First-principles data

We ran optB86b-vdW on r²SCAN geometries on a Co dopant on an Al site in Ni$_2$Al$_3$ (space group P-3m1, no. 164) (lowest-energy inequivalent site, rich limits bounded by the elemental phases or spontaneous vacancy formation, competing compounds not considered) (remark: not checked against measurements) and found that its solution energy (Ni-rich, Co from bulk Co) is 1.07 eV and its solution energy (Al-rich, Co from bulk Co) is 2.10 eV.

We ran RPBE on r²SCAN geometries on an Ag dopant on a Ti site in titanium disilicide (space group Cmcm, no. 63) (remark: not checked against measurements) and found that its solution energy (against bulk Ag and bulk Ti) is 4.30 eV.